DFT results

When Na2CaPd2O6 in C2/m is calculated with DFT-r2SCAN, the mean Na Bader volume is 8.4 Å³, the mean Ca Bader volume is 10.8 Å³, the mean Pd Bader volume is 11.5 Å³ and the mean O Bader volume is 14.6 Å³.
We ran DFT-r2SCAN on Cu4Ga2YZn in R-3m and found that its shear modulus is 36.8 GPa, its Young's modulus E is 98.9 GPa, its Poisson's ratio σ is 0.34, its ρ_calc is 7.48 g/cm3, its hydrostatic bulk modulus is 103 GPa and its universal elastic anisotropy index is 2.1.
We ran DFT-r2SCAN on Ge6V6Zr in P6/mmm and found that its formation enthalpy is -0.48 eV per atom.
When AgF5Ge in C2/c is calculated with DFT-r2SCAN, the average electron effective mass is 0.53 m_e.
We ran r2SCAN+rVV10 on Bi2Yb in Cmcm and found that its interband imaginary permittivity ε″ at 0.5 eV is 102, its interband imaginary permittivity ε″ at 0.75 eV is 62, its interband imaginary permittivity ε″ at 1 eV is 39, its interband imaginary permittivity ε″ at 1.25 eV is 33, its interband imaginary permittivity ε″ at 1.5 eV is 23 and its interband imaginary permittivity ε″ at 2 eV is 18.
We ran r2SCAN shifted to the HSE06 gap on B2BaGeSe6 in P1 and found that its RI at 589 nm (vibration direction 31° from a) is 2.72, its index of refraction at 36° to the b-axis for a wavelength of 589 nm is 2.76 and its refractive index at 38° from [001] at a wavelength of 589 nm is 2.94.
When Zr4AuSnC2 in P-6m2 is calculated with DFT-r2SCAN, the real part of the dielectric function at 633 nm is 7.0 and the imaginary permittivity ε″ at 633 nm is 15.
When CNb2Sn in C2/m is calculated with DFT-r2SCAN, the L* value is 74, the redness (a*) is 1, the b* is 0.00 and the C* value in CIELAB color space is 1.
When C26H24CoN2O12 in P-1 is calculated with r2SCAN+rVV10, the number of electrons in occupied 2p states per N atom is 3.4, the N 2p-band center vs. VBM (occupied states) is -5.16 eV, the number of electrons in occupied 1s states per H atom is 0.5, the H 1s-band center vs. VBM (occupied states) is -7.26 eV, the number of electrons in occupied 3d states per Co atom is 7.2 and the Co 3d-band center vs. VBM (occupied states) is -1.72 eV.
We ran DFT-r2SCAN on V12Fe3Ni in Pmmm and found that its formation enthalpy is -0.10 eV per atom.
When NiSn8Sr4 in Pmm2 is calculated with DFT-r2SCAN, the closest Ni–Sn contact distance is 2.55 angstrom, the shortest Sn–Sn bond length is 2.96 angstrom and the closest Sr–Sn contact distance is 3.35 angstrom.
We ran r2SCAN+rVV10 on BrFORa2 in P3m1 and found that its average electron effective mass is 0.36 m_e.
We ran DFT-r2SCAN on CuMg2Pd4Sb in R-3m and found that its V_zz at the Mg nucleus is 0.41 ×10²¹ V/m², its EFG asymmetry (Mg) is 0.00, its unsigned quadrupole coupling constant (QCC) of Mg is 1.96 MHz, its Mg NQR frequency ν_NQR (highest line) is 0.589 MHz, its V_zz at the Cu nucleus is -0.73 ×10²¹ V/m² and its EFG asymmetry (Cu) is 0.00.
We ran DFT-r2SCAN on Cs2BO3 in P63/mmc and found that its magnetization is 0.086 T.
When GePSr4 in P4/mmm is calculated with DFT-r2SCAN, the interband imaginary permittivity ε″ at 0.5 eV is 3.4, the interband imaginary permittivity ε″ at 0.75 eV is 0.83, the interband imaginary permittivity ε″ at 1 eV is 0.49, the interband imaginary permittivity ε″ at 1.25 eV is 1.1, the interband imaginary permittivity ε″ at 1.5 eV is 2.4 and the interband imaginary permittivity ε″ at 2 eV is 5.8.
We ran DFT-r2SCAN on Li2MgPuSe4 in P2/m and found that its closest Mg–Se contact distance is 2.76 angstrom, its closest Li–Se contact distance is 2.77 angstrom and its closest Pu–Se contact distance is 2.77 angstrom.